r²SCAN run on RhZn5 (Immm, #71) finished: average QTAIM charge of Rh = -0.71 e, average QTAIM charge of Zn = 0.14 e